Calculated properties

crystal	space group	case	functional	result
L12 VPd3	-	-	PBEsol+DMFT	long-time d-shell moment in the paramagnet (maximum over sites) 1.629 μ_B; max. d-shell μ_inst 2.385 μ_B
BaCrS2	P4/nmm	-	PBEsol+DMFT	long-time d-shell moment in the paramagnet (maximum over sites) 3.736 μ_B; max. d-shell μ_inst 3.886 μ_B
rhombohedral sodium hexachloropalladate(IV)	R-3	sheet, 1 layer thick	PBEsol+DMFT	long-time d-shell moment in the paramagnet (maximum over sites) 0.000 μ_B; max. d-shell μ_inst 1.071 μ_B
hexagonal Ti2CAs	P63/mmc	Al_As, doped with 25% aluminum	PBEsol+DMFT	long-time d-shell moment in the paramagnet (maximum over sites) 0.103 μ_B; max. d-shell μ_inst 1.564 μ_B
beta-strontium orthosilicate	P21/c	Nb_Si, site fraction 1/4	PBEsol+DMFT	long-time d-shell moment in the paramagnet (maximum over sites) 0.759 μ_B; max. d-shell μ_inst 1.505 μ_B
hexagonal TiZnGa	P-6m2	(11-20) facet, d_slab = 4.2 Å	PBEsol+DMFT	long-time d-shell moment in the paramagnet (maximum over sites) 0.462 μ_B; max. d-shell μ_inst 1.736 μ_B; mass enhancement m*/m 1.304
cubic TaRhCo4	F-43m	-	PBEsol+DMFT	long-time d-shell moment in the paramagnet (maximum over sites) 0.596 μ_B; max. d-shell μ_inst 1.548 μ_B
orthorhombic Nb2CoSi2	Immm	-	PBEsol+DMFT	long-time d-shell moment in the paramagnet (maximum over sites) 0.163 μ_B; max. d-shell μ_inst 1.724 μ_B; mass enhancement m*/m 1.235